## SnSiO4 [I-4m2]
LDA results
θD from elastic constants: 553.1 K